BaZr2SbTe5 (Imm2) by r²SCAN+rVV10 => net magnetization 0.00 μB per atom